Calculated properties

- nickel [#225], P bound to a monovacancy, FM order, vacancy fraction at its equilibrium value, P_P2 = 1 bar, formation of compound phases not considered: r2SCAN on rescaled RPBE geometries (remark: not checked against measurements; this functional tends to overestimate metals' moments; beyond the dilute limit, so only a formal value) base-10 logarithm of the solid solubility of phosphorus at 100 °C in atoms per matrix atom 18.3, base-10 logarithm of the solid solubility of phosphorus at 400 °C in atoms per matrix atom 8.5, base-10 logarithm of the solid solubility of phosphorus at 800 °C in atoms per matrix atom 4.0
- titanium trialuminide [#139], P interstitial (P_i), p(PH3) = p(H2) = 1 bar, assuming no compound formation: RPBE on rescaled r2SCAN geometries (remark: not checked against measurements) base-10 logarithm of the solid solubility of phosphorus at 100 °C in atoms per matrix atom -20.8, base-10 logarithm of the solid solubility of phosphorus at 400 °C in atoms per matrix atom -11.3, base-10 logarithm of the solid solubility of phosphorus at 800 °C in atoms per matrix atom -6.8
- tungsten disilicide [#139], P interstitial (P_i), P_P2 = 1 bar, solid solution only, compounds not considered: r2SCAN (remark: not checked against measurements) base-10 logarithm of the solid solubility of phosphorus at 100 °C in atoms per matrix atom -81.6, base-10 logarithm of the solid solubility of phosphorus at 400 °C in atoms per matrix atom -47.2, base-10 logarithm of the solid solubility of phosphorus at 800 °C in atoms per matrix atom -31.3
- platinum [#225], P interstitial (P_i), P_P2 = 1 bar, solid solution only, compounds not considered: r2SCAN (remark: not checked against measurements; run without spin, though r2SCAN would give the crystal moments; beyond the dilute limit, so only a formal value) base-10 logarithm of the solid solubility of phosphorus at 100 °C in atoms per matrix atom 0.6, base-10 logarithm of the solid solubility of phosphorus at 400 °C in atoms per matrix atom -1.9
- titanium monocarbide [#225], P interstitial (P_i), P on the C site with the host atom pushed off it, p(PH3) = p(H2) = 1 bar, assuming no compound formation: RPBE on rescaled r2SCAN geometries (remark: not checked against measurements; the lowest interstitial has a host atom off its site, which may take a high barrier to reach; in the undisturbed crystal it would dissolve less, bind to vacancies more strongly and perhaps move faster) base-10 logarithm of the solid solubility of phosphorus at 100 °C in atoms per matrix atom -52.0, base-10 logarithm of the solid solubility of phosphorus at 400 °C in atoms per matrix atom -28.2, base-10 logarithm of the solid solubility of phosphorus at 800 °C in atoms per matrix atom -17.0
- iridium dioxide [#136], P interstitial (P_i), P_P2 = 1 bar, solid solution only, compounds not considered: r2SCAN+rVV10 on rescaled r2SCAN geometries (remark: not checked against measurements) base-10 logarithm of the solid solubility of phosphorus at 100 °C in atoms per matrix atom -14.6, base-10 logarithm of the solid solubility of phosphorus at 400 °C in atoms per matrix atom -10.4, base-10 logarithm of the solid solubility of phosphorus at 800 °C in atoms per matrix atom -8.5